First-principles data

water-solvated [Cu(C6H4O2)(H2O)2] complex, tetrahedral, doublet, ligand bound by 2 phenolic O; ligand, in any protonation state: catecholate / ωB97M-V/SMD//B3LYP-D4 with 12 explicit outer waters (remark: a ligand is largely a radical, so the oxidation state is only formal) / sum of IAO charges on the outer-shell water molecules -0.05 e
wurtzite AlN with Ca on 4.17% of the cation sites and Ge on 4.17% of the cation sites, stress-free, one quasi-random Al44Ca2Ge2N48 cell / DFT (LDA) / √(C_33^D/ρ) 10.45 km s⁻¹
H_i near the Si3N4/GaN interfaces (polar faces of GaN), interface 2: Si3N4 on N-face GaN(000-1), distance into amorphous Si3N4: 0.9 Å, coordination at charge +1: 1 N, at charge -1: 1 Si / TASK (remark: one site in one model; a metastable level in HSE06; the same calculation in HSE06 missed its lab check) / 0/-1 trap level above the GaN valence band edge 0.76 eV
W-substituted In2O3 (Ia-3, 3.12% of In atoms replaced, dopant density 9.5×10²⁰ cm⁻³), periodic supercell, dopant charge state q = 0, site next to 6 O, undoped r2SCAN cell parameters, site point group 2, SOC not included / HSE06 on r2SCAN geometries (remark: not checked against measurements; another form is close in energy, and other methods may prefer it) / W contribution to the conduction band minimum 3.2 % / CB edge exchange splitting (minority spin minus majority spin) 0.154 eV
reaction acac* → CH3C(CH)O* + CH3CO* on Ir(211), acac: acetylacetonate / optB88-vdW//rev-vdW-DF2 (remark: not checked against measurements) / reaction energy for separately adsorbed reactants and products -0.56 eV
F2 adsorbed on Si(100)-(2×1), with one NH2 and one H on each dimer, and every NH2 on the same side of the row, coverage 0.85 per nm², reacted: split into 2 × F (on Si), 1 F-F bond opened / rev-vdW-DF2//r2SCAN+rVV10 (remark: not checked against measurements) / E_ads for reactive adsorption from the gas phase (negative if exothermic) -7.84 eV
HfF4 in the amorphous phase, reaction Hf* + 4 F* + Hacac(g) → Hf vacancy + HfF3(acac)(g) + HF(g) at a top Hf atom (originally bonded to 6 F), 1.39 nm² surface cell / RPBE//r2SCAN+rVV10 (remark: r2SCAN+rVV10 missed its lab check on which materials etch; one site of one small amorphous model) / ΔE_rxn per atom removed (overall reaction) 0.76 eV
[VO2(H2O)4]⁺(aq) + C2H2O4(aq) ⇌ [VO(C2HO4)(OH)(H2O)2]⁺(aq) + 2 H2O, ligand, in any protonation state: oxalate / DLPNO-CCSD(T)/CBS//B3LYP-D4 plus ωB97M-V/SMD solvation with no outer waters (remark: not checked against measurements, and ωB97M-V/SMD's mean absolute error on binding constants is 8.1 log units) / logarithm of the equilibrium constant (log_10 K) at 25 °C -6.3
bimolecular gas-phase exchange NbBr5 + Si2H6 → NbHBr4 + SiH3SiH2Br / r2SCAN-D4//ωB97X-D3(BJ) (remark: not checked against measurements) / singlet TS enthalpy relative to isolated reactants (T = 298 K) 65.7 kJ/mol
O_i defect in amorphous In-Ga-Zn oxide, cation ratio In:Ga:Zn = 3:2:1, at a site where it rests at charge 0 as a peroxide ion, with O bonded to Ga at 1.97 Å, Ga at 2.02 Å, Zn at 2.15 Å, and O bonded to In at 2.18 Å, Zn at 2.24 Å / HSE06 (relaxed in HSE06) (remark: a learned potential made the glass; not checked against measurements, and a related check on crystals missed; one site in one model) / effective correlation energy U -0.38 eV
rock-salt MgO with 1 Be for Mg in 16 formula units, stress-free, space group R3m, pseudocubic axes a ≤ b ≤ c, single domain at 0 K and fixed strain / r2SCAN+rVV10 with PBEsol's Born charges and ε∞ (remark: not checked against measurements; r2SCAN+rVV10 misses the rise in permittivity seen in real (Be,Mg)O films) / ε_r along c between E = −1 and +1 MV/cm 9.80 / P_ind along c (E = 1 MV/cm) 0.78 μC cm⁻² / stored energy density at 1 MV/cm along the c axis 0.39 J/cm³
polar orthorhombic (Pca21) ZrO2 with Gd on 6.25% of the cation sites and compensating vacancies on 1.56% of the O sites, (111) film at +1% biaxial strain, one quasi-random Zr30Gd2O63 cell, single domain, axis 1 the long one and 3 along the polarization as counted from fluorite / DFT (r2SCAN) (remark: not checked against measurements) / elastic stiffness C44 71 GPa / elastic stiffness C55 62 GPa / elastic stiffness C66 97 GPa
Zr-doped monoclinic (P21/c) HfO2 with 25% of the cation sites substituted, the dopants filling adjacent cation planes in turn, normal to the polar phase's c axis, fully relaxed Hf24Zr8O64 supercell / r2SCAN+rVV10 / effective coordination number of zirconium 6.7 / average bond length of Zr 2.139 Å / effective coordination number of hafnium 6.7 / average bond length of Hf 2.127 Å / effective coordination number of oxygen 3.4 / average bond length of O 2.131 Å
oxidative addition reaction Ru(CO)4 + NH3 → RuH(NH2)(CO)4 in the gas phase / transition-state theory with Eckart tunneling on ωB97M-V//ωB97X-D3(BJ) (remark: this method missed its lab check on rates; may be far slower at low pressure) / log10 k_HPL at 100 °C (k in cm³/molecule/s) -23.8 / log10 k_HPL at 200 °C (k in cm³/molecule/s) -21.7 / log10 k_HPL at 300 °C (k in cm³/molecule/s) -20.2 / log10 k_HPL at 400 °C (k in cm³/molecule/s) -19.1
RuAl in Pm-3m, free-standing 0.75 nm thick (100) film, 5 atomic layers, both faces Al-terminated / PBEsol on rescaled r2SCAN geometries (remark: not checked against measurements) / per-atom excess energy E_exc vs. bulk (0 K, extra atoms vs. Al metal) 0.177 eV per atom / 0 K surface excess energy per nominal area with a metallic Al reservoir for off-stoichiometric atoms 0.80 J/m²
α-Al2O3 in R-3c, W on Al's site / DD-RSH-CAM (remark: spin-orbit coupling matters here, and is left out; less sure for a partly filled d or f shell; a charge may not be stable; an unsure finite-size correction; the host's gap may be too wide) / transition level ε(4−/5−) measured from the VBM 9.93 eV / transition level ε(4−/5−) measured down from the CBM 0.05 eV